formula	case	functional	remark	Bader charge of W (ground state) [e]	Bader charge of W (with the core hole, counting its charge) [e]	range of the initial-state W 4f7/2 shifts over the like atoms (highest less lowest) [eV]
pristine W(110)	surface W atom (bonded to 10 W, and to 2 C of the adsorbate; 0.1 Å above the adsorbate-free surface's top heavy atom; one of 3 alike) beside the adsorbed product of the step aniline → NHPh* + H* (aniline dissociates at a bond to H), coverage 0.88 per nm²	r2SCAN on r2SCAN+rVV10 geometries	the product may have lower forms	0.27	-0.33	0.17